* SrN3Br (P21/m): DFT-HSE06 calculated band gap 5.3 eV
* TmPtIn (P-62m): DFT-r2SCAN (remark: 4f levels left out) calculated band gap 0.0 eV
* Be4ZnO5 (P21): GW (G0W0 from r2SCAN) calculated band gap 8.1 eV
* Ra3MoO6 (C2/m): DFT-r2SCAN calculated band gap 2.3 eV
* ScYLa2O6 (R3): DFT-HSE06 calculated band gap 6.0 eV
* cristobalite-like BPO4: GW (G0W0 from r2SCAN) calculated band gap 11.2 eV
* MnThH3 (P4/mmm): DFT-r2SCAN calculated band gap 0.0 eV
* gamma-InSe (R3m): GW (G0W0 from r2SCAN) calculated band gap 1.6 eV [lab value: band gap = 1.26 eV (γ, single crystal, 300 K, direct)]
* InNaS2 (I-42d): DFT-r2SCAN calculated band gap 2.5 eV [lab value: InNaS2 (R-3m): band gap = 2.3 eV]
* AuRa2As (Fm-3m): DFT-HSE06 calculated band gap 1.0 eV
* VTa4C5 (I4/mmm): DFT-r2SCAN calculated band gap 0.0 eV
* NaMgI3 (C2/m): DFT-HSE06 calculated band gap 4.2 eV